| formula | symmetry | system | theory | electron DP constant [eV] |
|---|---|---|---|---|
| chalcopyrite copper aluminum ditelluride | - | - | strained cells' levels (r²SCAN, without spin-orbit coupling) | 2.5 |
| Ag1 Al1 Cd2 S4 | #121 | - | strained cells' levels (r²SCAN, without spin-orbit coupling) | 4.4 |
| Bi1 In3 S6 | #11 | - | strained cells' levels (r²SCAN, without spin-orbit coupling) | 2.3 |
| K2PtS2 | Immm | temperature: 600, bands: hse06, carriers: electrons, doping: 19 | strained cells' levels (r²SCAN, without spin-orbit coupling) | 1.4 |
| Al2MoO6 | P42/mnm | - | strained cells' levels (r²SCAN, without spin-orbit coupling) | 2.7 |
| Ag2 Ge1 Mg1 O4 | #7 | temperature: 600, bands: hse06, carriers: electrons, doping: 19 | strained cells' levels (r²SCAN, without spin-orbit coupling) | 2.9 |
| Ag2InGaTe4 | I-4 | - | strained cells' levels (r²SCAN, without spin-orbit coupling) | 5.6 |
| As1 Au1 S1 | #29 | - | strained cells' levels (r²SCAN, without spin-orbit coupling) | 2.2 |
| CsLaZnTe3 | Cmcm | - | strained cells' levels (r²SCAN, without spin-orbit coupling) | 0.9 |
| hexagonal cadmium telluride | - | - | strained cells' levels (r²SCAN, without spin-orbit coupling) | 5.4 |
| Cd2 Hg1 Te3 | #9 | - | strained cells' levels (r²SCAN, without spin-orbit coupling) | 5.4 |
| cubic spinel cadmium indate | - | - | strained cells' levels (r²SCAN, without spin-orbit coupling) | 4.3 |
| Ga8O5(BO4)(BO3)3 | Cm | - | strained cells' levels (r²SCAN, without spin-orbit coupling) | 6.5 |
| Cu2CdSiSeS3 | Pmn21 | temperature: 600, bands: hse06, carriers: electrons, doping: 19 | strained cells' levels (r²SCAN, without spin-orbit coupling) | 5.9 |
| CuIn3P2S2 | Fmm2 | temperature: 600, bands: hse06, carriers: electrons, doping: 19 | strained cells' levels (r²SCAN, without spin-orbit coupling) | 4.5 |
| MgCdZn2Te4 | I-4 | temperature: 900, bands: hse06, carriers: electrons, doping: 19 | strained cells' levels (r²SCAN, without spin-orbit coupling) | 5.6 |